Simulation summary

* atomic Cl adsorbed on Al/Ni-terminated NiAl(110) precovered with 8.5 Cl per nm², 0.94 nm² cell: rev-vdW-DF2 shortest adsorbate-to-substrate Cl–Ni bond distance 2.29 Å, shortest adsorbate-to-substrate Cl–Al bond distance 2.38 Å
* AlCl₃ adsorbed on the clean NiSi(010) surface, indexed in the Pnma setting with b shortest, coverage 0.89 per nm², intact: rev-vdW-DF2 (remark: may include a relaxation of the slab itself; the thin slab distorts; the surface is metastable, as it has a lower form) shortest Cl(adsorbate)-Ni(surface) bond length 2.40 Å
* trimethylchlorosilane (TMCS) adsorbed on clean Ni(111), coverage 1.20 per nm², intact: r2SCAN+rVV10 shortest Cl(adsorbate)-Ni(surface) bond length 2.46 Å, largest change in silicon-chlorine bond length on adsorption 0.051 Å
* SiCl₃F* on the Ni-terminated δ-Ni₂Si(100) surface (axes b < a < c): rev-vdW-DF2 shortest adsorbate-to-substrate Cl–Ni bond distance 2.35 Å, d(F–Si) in the adsorbate 1.59 Å, d_max(Si-Cl) within the adsorbate 2.06 Å